compound	functional	remark	binding energy at the most stable site, relative to the free atom (positive = bound) [eV]	energy of the transition state for crossing the sheet, with the free atom as zero [eV]
one W atom on free-standing pristine monolayer 1T-PtSe2	RPBE on r2SCAN+rVV10 geometries	the same calculation in r2SCAN+rVV10 missed its lab check; may not be converged	5.04	-4.04